Computed values

1. Ta-Nb compound Ta<sub>2</sub>Nb<sub>7</sub> (space group C2/m): r²SCAN average distance between Ta and its 8 nearest neighbours 2.871 Å
2. Ta2Nb3W (space group Cm): r²SCAN average distance between Ta and its 8 nearest neighbours 2.842 Å, average distance between Nb and its 8 nearest neighbours 2.850 Å